DFT results

ordered Si0.75Ge0.25S (space group Cm) was studied in LDA (remark: doubtful: the cell's symmetry or starting geometry may have kept it from a lower structure), where its calculated bandgap energy equals 0.0 eV.

ordered Mg0.25Cd0.5Hg0.25Se (space group Amm2) was studied in r2SCAN, where its formation energy equals -0.8 eV per atom.

Within PBEsol, Li4OBr2 (space group I4/mmm) is found to have a calculated bandgap energy of 4.6 eV.

Within PBEsol, InTaO4 (space group I41md) is found to have a lowest q = 0 optical phonon frequency ν_opt (minus sign if imaginary) of 72.34 cm^-1, an average κ_L at 300 K of 8.881 W/m-K, a phonon thermal conductivity perpendicular to the c-axis at 300 K of 8.272 W/m-K, a lattice thermal conductivity κ_L along c at 300 K of 10.10 W/m-K and an average lattice thermal conductivity of the isotopically pure crystal at 300 K of 8.884 W/m-K.

Hf5ScRu4Ga2 (space group I4/mmm) was studied in PBEsol, where its speed of sound (longitudinal, polycrystalline) equals 4.632 km s⁻¹, its polycrystalline transverse sound velocity equals 2.412 km s⁻¹ and its θ_D from the mean sound velocity equals 313.3 K.

Pt3Te2Se4 (space group Cm) was studied in LDA (remark: doubtful: it includes the strain energy of another functional's geometry), where its formation energy equals -0.4 eV per atom.

Within PBEsol, beta-Al2TiO5 (space group Cmcm) (-1.2% uniaxial strain along [010]) is found to have a calculated bandgap energy of 3.0 eV.

Within r2SCAN, MgNiCuZn (space group F-43m) is found to have an average DOS within approximately ±0.2 eV of the Fermi level of 0.401 states/eV per atom and an average v_F of 8.122 10⁵ m/s.

SrCuIn3 (space group I4mm) was studied in r2SCAN, where its c-axis resistivity scaling figure of merit (ρ_0λ) equals 14.97 10⁻¹⁶ Ω m².

Li2TlGaTe4 (space group I-4) was studied in PET-OMAD-S+D3(BJ) (machine-learned potential), where its volume equals 30 Å^3/atom.

Zn2TiO4 (space group Fd-3m) was studied in r2SCAN, where its D_calc equals 5.369 g/cm³, its mean NN distance equals 1.915 Å, its a-axis lattice constant equals 8.436 Å and its average nearest-neighbor distance at the 4-coordinate Ti site equals 1.840 Å. Measurements on it find a density of 5.12 g/cm³ (spinel) and a = 8.445 Å (inverse spinel).

HfZrN (space group P3m1) was studied in PET-OMat-S (machine-learned potential), where its elastic tensor component C44 equals 53.19 GPa, its Poisson's ratio (Hill) equals 0.286, its speed of sound (longitudinal, polycrystalline) equals 5.083 km s⁻¹, its polycrystalline transverse sound velocity equals 2.784 km s⁻¹ and its θ_D from the mean sound velocity equals 366.8 K.

ordered Rb2Se0.5Te0.5 (space group R-3m) was studied in PET-OMat-S+D3(BJ) (machine-learned potential), where its G_H equals 5.83 GPa, its aggregate Young's modulus Y (VRH) equals 15.35 GPa, its elastic tensor component C11 equals 21.17 GPa, its elastic tensor component C12 equals 9.97 GPa, its elastic tensor component C13 equals 10.53 GPa and its elastic tensor component C33 equals 21.16 GPa.

Within BEEF-vdW, TaRh (space group Cmcm) is found to have a calculated bandgap energy of 0.0 eV. As measured, TaRh (phase not stated) has a band gap of 0 eV (a metal, no gap).

Within HSE06, K2Ag2ThS4 (space group C2/m) is found to have a calculated bandgap energy of 2.4 eV.

Within HSE06, Ba3HfTi2P6 (space group C2/m) is found to have a volume of 23 Å^3/atom.

Within HSE06, LaAlPAs (space group Cm) is found to have a calculated minimum direct band gap of 0.679 eV.

Au2AgIn (space group P4/mmm) was studied in HSE06, where its formation energy equals -0.1 eV per atom.

Within PBEsol, BaSrAl4O8 (space group P1) is found to have an avg. distance from Ba to its 5 NNs of 2.719 Å.

Within PBEsol, MnCo2In3 (space group Cmmm) is found to have a volume of 17 Å^3/atom.

Nb10FeCo (space group I4/mmm) was studied in BLYP (remark: doubtful: it includes the strain energy of another functional's geometry), where its E_mix (ref. Nb5Fe and Nb5Co, both P4/mmm) equals -1.272 meV/atom.

KTaO3 (space group Pm-3m) (started as P4mm) was studied in PBEsol, where its D_calc equals 7.008 g/cm³, its mean NN distance equals 2.160 Å, its a-axis lattice constant equals 3.990 Å and its minimum distance from Ta to any other atom equals 1.995 Å. In the lab, it shows a density of 7.012 g/cm³ (cubic perovskite) and a = 3.99 Å (cubic perovskite, 298 K).

Within rSCAN, Ba2AlNbO6 (space group Fm-3m) is found to have a calculated minimum direct band gap of 3.266 eV.

Within GW (G0W0@PBEsol), Sb2Se5 (space group Fdd2) is found to have a calculated bandgap energy of 1.8 eV.